GeAs2Te4 in R-3m, #166
functional: r²SCAN with spin-orbit coupling
E_inv (r2SCAN, negative for inverted bands): 0.23 eV

inverse perovskite PbCa3O
functional: r²SCAN with spin-orbit coupling
E_inv (r2SCAN, negative for inverted bands): -0.19 eV